First-principles data

Ag2TeSO6 in Cm by r2SCAN+D3(BJ) (remark: doubtful: the cell and its end members may not have kept one structure) → mixing energy relative to AgSO₃ and AgTeO₃ in the C2/m structure 12.69 meV atom⁻¹